Simulation summary

VRu<sub>2</sub>Si (space group P4/mmm) / PBEsol / electronic DOS in a window of about ±0.2 eV centered on the Fermi energy 0.685 states/eV per atom / average v<sub>F</sub> 3.671 10⁵ m/s / VRH shear modulus G 131.6 GPa / polycrystalline Young's modulus (Hill) 341.3 GPa / C<sub>11</sub> 453.3 GPa / C<sub>12</sub> 179.9 GPa
CaZnSi (space group Imma) / rVV10 / electronic DOS in a window of about ±0.2 eV centered on the Fermi energy 0.335 states/eV per atom
PdGe (space group P213), on the lattice of NiGe / LDA (remark: doubtful: the average over energy may be far from the value at the Fermi level itself, and can even change the other way) / electronic DOS in a window of about ±0.2 eV centered on the Fermi energy 0.249 states/eV per atom
Sn<sub>2</sub>Ge<sub>5</sub>C (space group Cmm2), -0.8% biaxial strain in the (100) plane / PBEsol / electronic DOS in a window of about ±0.2 eV centered on the Fermi energy 0.143 states/eV per atom / strain energy E<sub>s</sub> 1.126 meV atom⁻¹ / mean in-plane stress (negative in compression) -1.065 GPa
Sc<sub>2</sub>GeSe (space group R-3m) / rev-vdW-DF2 / electronic DOS in a window of about ±0.2 eV centered on the Fermi energy 0.236 states/eV per atom / average v<sub>F</sub> 5.086 10⁵ m/s
Ag<sub>3</sub>AuAl<sub>4</sub> (space group P4/mmm) / MS0 / electronic DOS in a window of about ±0.2 eV centered on the Fermi energy 0.246 states/eV per atom
BaZnSi (space group P-6m2) / PBEsol / electronic DOS in a window of about ±0.2 eV centered on the Fermi energy 0.539 states/eV per atom / average v<sub>F</sub> 2.190 10⁵ m/s / VRH shear modulus G 32.85 GPa / polycrystalline Young's modulus (Hill) 80.68 GPa / C<sub>11</sub> 102.9 GPa / C<sub>12</sub> 31.90 GPa
Sr2PtAgN (space group P4/mmm) / HSE03 / electronic DOS in a window of about ±0.2 eV centered on the Fermi energy 0.324 states/eV per atom
WMoN2 (space group Amm2) / r2SCAN / electronic DOS in a window of about ±0.2 eV centered on the Fermi energy 0.528 states/eV per atom
MoCo4Al3 (space group P4/mmm) / mTASK / electronic DOS in a window of about ±0.2 eV centered on the Fermi energy 0.353 states/eV per atom / spin polarization near the Fermi level 58.59 % / maximum site-projected spin moment 1.010 μ_B
SnSTe (space group P6<sub>3</sub>mc), +1% uniaxial strain along [1-100] / r2SCAN+D3(BJ) / electronic DOS in a window of about ±0.2 eV centered on the Fermi energy 0.181 states/eV per atom / strain energy E<sub>s</sub> 0.399 meV atom⁻¹ / tension-positive uniaxial stress 0.554 GPa
TaMn3Ge2C2 (space group P3m1) / HSE06 / electronic DOS in a window of about ±0.2 eV centered on the Fermi energy 0.278 states/eV per atom / spin polarization near the Fermi level 17.35 % / maximum site-projected spin moment 3.798 μ_B
VMoN (space group P31m) / revTPSS / electronic DOS in a window of about ±0.2 eV centered on the Fermi energy 0.774 states/eV per atom
CoAl<sub>7</sub> (space group Fm-3m) / r2SCAN / electronic DOS in a window of about ±0.2 eV centered on the Fermi energy 0.504 states/eV per atom
VRh (space group Cmmm), +1.6% uniaxial strain along [001], other dimensions held / LDA / electronic DOS in a window of about ±0.2 eV centered on the Fermi energy 0.829 states/eV per atom / average v<sub>F</sub> 2.691 10⁵ m/s / strain energy E<sub>s</sub> 4.134 meV atom⁻¹ / tension-positive uniaxial stress 6.747 GPa
Zr3TiP2Te4 (space group Pm) / HSE06+D3(BJ) / electronic DOS in a window of about ±0.2 eV centered on the Fermi energy 0.336 states/eV per atom